Si, Co interstitial (Co_i), charge +1, spin 1, about Td symmetry, nucleus: Si with 4 Si at 2.35 to 2.39 Å and 1 Co at 2.43 Å, 2.43 Å from the atom with the most spin, mean of 4 alike / HSE06 (remark: the isotropic part lacks core polarization) / ²⁹Si principal hyperfine coupling constant (smallest in magnitude): -4.14 MHz / ²⁹Si hyperfine parameter A_2 (principal values ordered by magnitude): -7.33 MHz / largest-magnitude principal component of A(²⁹Si): -7.33 MHz
β-Si3N4 (P6_3/m, hexagonal), C replacing Si adjacent to B replacing Si (C_Si–B_Si), charge 0, spin 1/2, about C1 symmetry, nucleus: Si with 4 N at 1.72 to 1.73 Å, 1.72 Å from the atom with the most spin, the higher in isotropic coupling's size of 2 such / HSE06 (remark: the isotropic part lacks core polarization) / ²⁹Si principal hyperfine coupling constant (smallest in magnitude): 31.4 MHz / ²⁹Si hyperfine parameter A_2 (principal values ordered by magnitude): 32.1 MHz / largest-magnitude principal component of A(²⁹Si): 33.5 MHz
3C-SiC (F-43m, cubic), C self-interstitial (C_i), 3C polytype, charge +1, spin 1/2, about D2 symmetry, nucleus: Si with 4 C at 1.88 to 1.90 Å, 3.49 Å from the atom with the most spin, mean of 4 alike / HSE06 (remark: the isotropic part lacks core polarization) / ²⁹Si principal hyperfine coupling constant (smallest in magnitude): -1.76 MHz / ²⁹Si hyperfine parameter A_2 (principal values ordered by magnitude): -1.86 MHz / largest-magnitude principal component of A(²⁹Si): -2.87 MHz